Computed values

[sX-LDA] Ta2BaAs2O11 in R-3m: theoretical widest gap near the Fermi level = 4.012 eV, theoretical gap between filled and empty levels = 4.012 eV
[DD-PBE0] K2NaInSb2 in Cmce: theoretical widest gap near the Fermi level = 1.246 eV, theoretical gap between filled and empty levels = 1.246 eV
[GW (G0W0@r²SCAN)] CoNaK2N6O12 in Fm-3, neutral Na-on-K antisite (NaK), 44-atom cell: theoretical widest gap near the Fermi level = 4.848 eV, theoretical gap between filled and empty levels = 4.848 eV
[HSE06+D3(BJ)] VS2N3Br2 in P-1: theoretical widest gap near the Fermi level = 1.582 eV, theoretical gap between filled and empty levels = 1.582 eV
[HSE06@PBE] K4ZnAsP in R3m, Cs substituting for K (next to 3 As, 6 K and 1 P), 1 in 16: theoretical widest gap near the Fermi level = 1.450 eV, theoretical gap between filled and empty levels = 1.450 eV
[DSH] TiGeO4 in Cmmm, neutral Ti-on-Ge antisite, 24-atom cell: theoretical widest gap near the Fermi level = 4.068 eV, theoretical gap between filled and empty levels = 4.068 eV
[RS-DDH] strontium copper indium sulfide SrCuInS3 in Cmcm, N incorporated on the S sublattice (NS) (6-fold site), 1 in 18 (remark: doubtful: a hybrid seldom loses a moment, so this one has probably kept a false state from its start): theoretical widest gap near the Fermi level = 1.107 eV, theoretical gap between filled and empty levels = 0.000 eV, net spin moment of the cell = 0.000 μB, largest spin moment on one atom = 0.094 μB
[DFT (r2SCAN)] pyrite-type GeN2 in Pa-3, Ir incorporated on the Ge sublattice (IrGe), 1 in 8: theoretical widest gap near the Fermi level = 2.249 eV, theoretical gap between filled and empty levels = 0.000 eV